Simulation summary

* reaction AlH(acac)* → Al(acac)* + H* on Al/Sc-terminated Al3Sc(111), acac: acetylacetonate: rev-vdW-DF2 (remark: this method missed its lab check) activation energy from the adsorbed reactant 0.36 eV